Simulation summary

| Formula | Space group | Case | Functional | Remark | Formation energy E_f [eV] |
|---|---|---|---|---|---|
| Sc3PdO | Cmcm | V_Sc[0] defect (15-fold site), relative to the pure elements, supercell of 30 atoms | PBEsol | - | 2.32 |
| MgZrPd | P31m | B_i[0] defect, relative to the pure elements, supercell of 27 atoms | HSE06 | doubtful: it includes the strain energy of another functional's geometry | -0.13 |
| ZrSn4S4Se6 | P3m1 | V_Se[0] defect (site 5 of 6), relative to the pure elements, supercell of 45 atoms | rVV10 | - | 2.77 |
| RbLiWO4 | I-4 | neutral Li vacancy, 28-atom cell, from the pure elements | HSE06 | doubtful: it includes the strain energy of another functional's geometry | 6.57 |
| Hf2NbTe6 | - | V_Te[0] defect (next to 1 Hf and 2 Nb) in a sheet, relative to the pure elements, supercell of 27 atoms | PBEsol | - | 1.94 |
| Ti3TaSn2 | P-3m1 | V_Ta[0] defect, relative to the pure elements, supercell of 54 atoms | HSE06 | doubtful: it includes the strain energy of another functional's geometry | 1.73 |
| Cs2AsTe3 | P21/c | neutral Cs interstitial, 24-atom cell, from the pure elements | PBEsol+D3(BJ) | doubtful: it includes the strain energy of another functional's geometry | -1.45 |
| Ca5Zn2Sb | Fmmm | V_Sb[0] defect, relative to the pure elements, supercell of 32 atoms | r²SCAN-L | doubtful: it includes the strain energy of another functional's geometry | 3.13 |
| Ge4Si3 | I-4m2 | V_Ge[0] defect (site 5 of 5), 70-site supercell, μ_Si at the Si-rich limit | r2SCAN | - | 2.97 |
| rock-salt PbSe | - | Ar_i[0] defect, 32-site supercell, μ_Pb at the Pb-rich limit | PBEsol | doubtful | 3.08 |
| Ca2Ag3Ga4Al | P-4m2 | Al_Ca[0] defect, relative to the pure elements, supercell of 30 atoms | HSE06 | doubtful: it includes the strain energy of another functional's geometry | 2.47 |
| Ba3Al2Sn3 | P21/m | Sn_Al[0] defect, relative to the pure elements, supercell of 32 atoms | r2SCAN | - | 0.00 |